First-principles data

| crystal | case | functional | d_min(O-Ru) [Å] | Bader charge of the O solute [e] | O solute Voronoi volume [Å3] |
|---|---|---|---|---|---|
| interstitial O at the (10 9̄ 1̄ 7)/(5 1̄1 6 7) asymmetric grain boundary (22°) of hcp Ru | site ranked 70 of 136 from the most stable by a learned potential, 0.84 solute atoms per nm² | r²SCAN | 1.98 | -0.98 | 10.2 |